| formula | symmetry | system | theory | remark | CBM depth below vacuum [eV] |
|---|---|---|---|---|---|
| (001)-oriented CrAsTe surface | #198 | 12.5 Å slab | HISS | - | 4.6 |
| SnGe | P63/mmc | (0001) surface, 14.1 Å film, hydrogen-capped | HSEsol | doubtful: this k-mesh is coarse for a metal | 4.3 |